{"formula": "amorphous SiO2 with 4.1 OH per nm²", "case": "band of the Hf-N stretch of N bonded to two C and Hf (mixed with the skeletal bend at N bonded to two C and Hf; the lower in wavenumber of 2 such; 2 modes per cell) at the reacting site before the step O-H* + O-Hf(NEtMe)3* → (O)2Hf(NEtMe)2* + HNEtMe (earlier: Hf(NEtMe)4 binds at O-H and loses NEtMe as HNEtMe), 1.5 nm² cell", "xc": "r²SCAN+rVV10", "remark": "not checked against measurements; one small patch, and a learned potential made the glass", "surface-normal component of the infrared intensity per cell [km/mol]": 2.9}
{"formula": "Si(001)(2×1)-H", "case": "band of the rock of SiH2 bonded to two Si (mixed with the rock of GeH2 bonded to two Si; one mode per cell) at the reacting site before the step H* + H* → H2(g) (with one atom from each of two neighbouring top atoms that aren't dimerised (SiH-H and GeH-H); each site atom also has an outer H), 2.4 nm² supercell", "xc": "DFT (PBEsol)", "remark": "not checked against measurements; less sure, as it couples to atoms that were held", "surface-normal component of the infrared intensity per cell [km/mol]": 0.0}